{"formula": "H-terminated Si₀.₅Ge₀.₅(100)-(2×1) with one H per dimer atom", "case": "etch step (*Ge)2(*GeH)Si(OH) + H2O(g) → (*Ge)2Si(OH)2 + *GeH2 (H2O breaking the Si-Ge dimer bond), Si center, neighbors before reaction O (1.66 Å), Ge (2.39 Å), Ge (2.39 Å) and Ge (2.46 Å), scission of the 2.46 Å bond, 1.22 nm² cell", "xc": "HSE06-D3(BJ)//r2SCAN+rVV10", "remark": "r2SCAN+rVV10 missed its lab check on barriers; one random arrangement of the alloy", "E(TS) − E(adsorbed reactants) [eV]": 1.23, "ETS (relative to separated reactants) [eV]": 0.79, "backward barrier [eV]": 1.65}
{"formula": "methylated amorphous SiO2 (a model of SiOCH), with 2.8 Si-CH3 and 1.4 OH per nm²", "case": "reaction APTES → C9H22NO3Si* + H* (by N-H scission, opening one of the surface's Si-O bonds; APTES = (3-aminopropyl)triethoxysilane), 1.45 nm² cell", "xc": "optB88-vdW//r2SCAN+rVV10", "remark": "r2SCAN+rVV10 missed its lab check on barriers; one patch of a glass that a learned potential made; the slab may have a lower form", "ETS − EIS, with the adsorbed state as initial state (IS) [eV]": 1.35, "apparent activation energy relative to the separated reactants [eV]": -0.31}
{"formula": "otherwise adsorbate-free Si(001)-2×1 at −3.0% in-plane strain", "case": "reaction SiH3* → SiH2* + H* (decomposition of an adsorbed fragment; the group's H moves to a surface Si atom that is three or more bonds from its site, and its Si atom bonds to a surface Si atom that is two bonds from its site) at the two atoms of one dimer (Si-SiH3 and Si-H), 2.22 nm² surface cell", "xc": "r2SCAN+rVV10", "remark": "this method missed its lab check on barriers; a state with two lone dangling bonds may have a lower, spin-polarized form", "reaction barrier [eV]": 1.15, "reverse activation barrier Ea(rev) [eV]": 1.81}